Computed values

Calculations on NaLaTe2 [R-3m, #166] with r2SCAN yield a net magnetic moment μ of 0.00 μB per atom.

With r2SCAN, we obtain for Mg3Nb6O11 [P-3m1, #164] a net magnetic moment μ of 0.00 μB per atom.

Calculations on AgScTe2 [P-3m1, #164] with r2SCAN+rVV10 yield a net magnetic moment μ of 0.00 μB per atom.

Calculations on Lu3BC3 [Cmcm, #63] with r2SCAN yield a net magnetic moment μ of 0.00 μB per atom.

With r2SCAN, we obtain for MnNiAs [P-62m, #189] a net magnetic moment μ of 0.00 μB per atom.

Calculations on K2NaFeO3 [Cmce, #64] with r2SCAN yield a net magnetic moment μ of 0.00 μB per atom.

Calculations on Y5Ir3 [P4/ncc, #130] with r2SCAN yield a net magnetic moment μ of 0.00 μB per atom.

With r2SCAN, we obtain for PrBeN [Cmcm, #63] (remark: 4f moments left out) a net magnetic moment μ of 0.00 μB per atom.

With r2SCANh, we obtain for SrMg4Hg3Si8P16 [I-4, #82] a net magnetic moment μ of 0.00 μB per atom.

Calculations on Ca4Zr4SnGe7O28 [P1, #1] with r2SCAN yield a net magnetic moment μ of 0.00 μB per atom.

Calculations on Hf2TiO6 [C2/m, #12] with r2SCAN+U yield a net magnetic moment μ of 0.00 μB per atom.

With r2SCAN, we obtain for BaNb2O3(PO4)2 [R-3m] a net magnetic moment μ of 0.00 μB per atom.

Calculations on GaAlSb2 [R3m, #160] with HSEsol yield a net magnetic moment μ of 0.00 μB per atom.

With r2SCAN+rVV10, we obtain for MgCdS2 [I-42d, #122] a net magnetic moment μ of 0.00 μB per atom.

With r2SCAN, we obtain for Ce3Bi2S [P-3m1, #164] (remark: the magnetic order is undecided) a net magnetic moment μ of 0.24 μB per atom.

Calculations on Gd5Pt2Sb [I4/mcm, #140] with r2SCAN yield a net magnetic moment μ of 4.84 μB per atom.

With r2SCANh, we obtain for Ag8InGa7Se8S8 [P1, #1] a net magnetic moment μ of 0.00 μB per atom.

With r2SCAN+rVV10, we obtain for PbGe3Te4 [Pm-3m, #221] a net magnetic moment μ of 0.00 μB per atom.

Calculations on Li2PdBr4 [C2/m] with r2SCAN+rVV10 yield a net magnetic moment μ of 0.00 μB per atom.

With r2SCAN, we obtain for La4AsTe7 [P-4m2] a net magnetic moment μ of 0.00 μB per atom.

Calculations on TiNiOs [P63/mmc, #194] with r2SCAN yield a net magnetic moment μ of 0.00 μB per atom.

With r2SCAN, we obtain for ZnAl2Te4 [I-4] a net magnetic moment μ of 0.00 μB per atom.

With r2SCAN, we obtain for DyNiRh [Imma, #74] (remark: 4f moments left out) a net magnetic moment μ of 0.00 μB per atom.

Calculations on PbHgS [P21/m] with r2SCAN+rVV10 yield a net magnetic moment μ of 0.00 μB per atom.

With r2SCAN, we obtain for HfNb2B4 [Immm, #71] a net magnetic moment μ of 0.00 μB per atom.

With r2SCAN, we obtain for LiFe47Ge16 [I4/mmm, #139] a net magnetic moment μ of 1.92 μB per atom.

Calculations on ZnIn2GeN4 [Pmn21, #31] with r2SCAN yield a net magnetic moment μ of 0.00 μB per atom.

Calculations on Ba16Cu15GaO24 [Cm, #8] with r2SCAN yield a net magnetic moment μ of 0.00 μB per atom.

With HSE06, we obtain for GaSbO4 [Cmmm, #65] a net magnetic moment μ of 0.00 μB per atom.

With r2SCAN, we obtain for V3Ga2N [P4132] a net magnetic moment μ of 0.00 μB per atom.

Calculations on MgB7 [Imma, #74] with PBEsol yield a net magnetic moment μ of 0.00 μB per atom.

With r2SCAN, we obtain for TiCdAl2 [P4/mmm] a net magnetic moment μ of 0.00 μB per atom.